V4MnNiIrSn (R3m, No. 160) by r2SCAN -> net magnetic moment μ 0.00 μB/atom
CoF3 (C2/c, No. 15) by HSE06 -> net magnetic moment μ 0.00 μB/atom